Calculated properties

Task: estimate the r2SCAN+D3(BJ)-ATM+SOC result for Ga at the Al position (Ga_Al) (3-fold site) in BaSr4InAl5 in No. 187 (1 of 20 replaced).
Answer: substitutional energy -0.55 eV

Q: What does r2SCAN+SOC give for Zr substituting for Y in LaY2In9 in P4/mmm (1 in 4) (remark: doubtful: it includes the strain energy of another functional's geometry)?
A: The substitutional energy is 0.95 eV.

Task: estimate the GGA-PBEsol result for Cu substituting for Ru in Ru3Ir in P63/mmc (1 in 18).
Answer: substitutional energy 0.94 eV

Q: What does GGA-PBEsol give for Ga at the Ge position (Ga_Ge) (site 2 of 2) in SnGe2SiSe8 in No. 3 (1 of 8 replaced)?
A: The substitutional energy is 0.11 eV.

Q: What does GGA-PBEsol give for Ir at the Si position (Ir_Si) in orthorhombic silicon diselenide in No. 72 (1 of 12 replaced) (remark: doubtful: it includes the strain energy of another functional's geometry)?
A: The substitutional energy is 2.58 eV.

Task: estimate the r²SCAN result for Ni substituting for Al in delafossite CuAlO2 in R-3m (1 in 7).
Answer: substitutional energy 5.28 eV

Task: estimate the r²SCAN result for Zr at the Ti position (Zr_Ti) in Ti2InN MAX phase (1 of 16 replaced).
Answer: substitutional energy 0.26 eV

Task: estimate the N12 result for Pb at the Al position (Pb_Al) in Ga2AlSb3 in No. 157 (1 of 6 replaced) (remark: doubtful).
Answer: substitutional energy 0.89 eV